DFT results

Compound, Symmetry, Case, Theory, D(E) averaged from about 0.2 eV below to about 0.2 eV above E_F [states/eV per atom]
CSi3, R3m, "(11-20) surface, 5.0 Å film", PBEsol, 0.358